DFT results

* diamond cubic Si, Au-C pair (Au_Si–C_i), charge 0, spin 3/2, about Cs symmetry, nucleus: Si with 1 C at 1.83 Å, 3 Si at 2.32 to 2.50 Å and 1 Au at 2.48 Å, 1.83 Å from the atom with the most spin: PBEsol on HSE06 geometries (remark: a state with opposed spins is lower; the ground state is unsure; not a gapped ground state in this method) N↑ − N↓ in the atom's Voronoi cell 0.137 electrons
* alpha-quartz SiO2, N-Sn pair (NO–SnSi), charge 0, spin 1/2, about C1 symmetry, nucleus: Sn with 3 O at 1.91 to 1.92 Å and 1 N at 1.99 Å, part of the defect, 1.99 Å from the atom with the most spin: DD-PBE0 on HSE06 geometries N↑ − N↓ in the atom's Voronoi cell -0.001 electrons
* m-HfO2, Ru interstitial (Ru_i), charge +3, spin 1/2, about Ci symmetry, nucleus: Ru with 6 O at 1.98 to 2.18 Å and 2 Hf at 2.58 Å, part of the defect and with the most spin: PBEsol on HSE06 geometries N↑ − N↓ in the atom's Voronoi cell 0.701 electrons
* 3C-SiC (space group F-43m), interstitial Si, 3C polytype, charge +1, spin 1/2, about Cs symmetry, nucleus: Si with 3 C at 1.75 to 1.95 Å and 4 Si at 2.14 to 2.48 Å, part of the defect and with the most spin: DD-PBE0 on HSE06 geometries (remark: this charge is never the stable one; the state is in doubt) N↑ − N↓ in the atom's Voronoi cell 0.317 electrons